First-principles data

| Compound | System | Theory | Remark | Result |
|---|---|---|---|---|
| α-Ga2O3:Sb (R-3c) with Sb_Ga on 6.25% of Ga sites, 2.6×10²¹ cm⁻³ | periodic dopants in the neutral charge state, lattice vectors of the r2SCAN-relaxed undoped host, spin-orbit effects omitted | TASK on r²SCAN geometries | not checked against measurements | band velocity relative to the undoped band's (corrected for the array's band folding, conduction band, at the level that one electron per dopant would reach) 0.87; spectral weight kept by the unfolded band (conduction band, at the level that one electron per dopant would reach) 68 %; share of the band on Sb (conduction band, at the level that one electron per dopant would reach) 13 %; share of the band on the replaced atom before doping (conduction band, at the level that one electron per dopant would reach) 3.3 % |
| gallium vacancy near the heterointerface of pseudomorphic Al0.25Ga0.75N grown on GaN(0001) | d = 6.1 Å into Al0.25Ga0.75N from interface 2, (000-1) N-face of GaN abutting Al0.25Ga0.75N, NN: 4 N | DFT-HSE06 | one site in one model; one charge is only metastable; the defect moves or rebonds away from this site; includes a wider rearrangement of the stack; not converged with the cell's size; this method missed its lab check | transition level above valence band of GaN (+4/+3) -0.02 eV; transition level below conduction band of GaN (+4/+3) 3.24 eV; transition level above valence band of Al0.25Ga0.75N (+4/+3) 0.24 eV; transition level below conduction band of Al0.25Ga0.75N (+4/+3) 3.47 eV |
| the reaction AlH3(N(CH3)3)* → AlH2(N(CH3)3)* + H* on Al/Co-terminated CoAl(110) precovered with 3.3 PF3 per nm² | 0.91 nm² cell | optB88-vdW//rev-vdW-DF2 | the same calculation in rev-vdW-DF2 missed its lab check on clean surfaces' barriers | activation barrier from the adsorbed reactant 0.04 eV; energy of the transition state relative to the gas-phase reactant -3.33 eV; energy of the transition state less that on the clean surface, both relative to the gas -0.10 eV |
| amorphous indium gallium zinc oxide with an atomic ratio of In:Ga:Zn = 10:1:1 | O atom (bonded to 3 In; 2.97 Å from the defect) at interstitial H (charge -1; as H on metal; nearest metals In at 1.8 Å, Ga at 2.3 Å, In at 2.9 Å, In at 2.9 Å and In at 3.7 Å) | DFT-r2SCAN | such values missed their lab check; a learned potential made the glass; usually not the lowest form at this charge | quadrupole coupling C_Q of ¹⁷O 4.40 MHz; field-gradient asymmetry η 0.56 |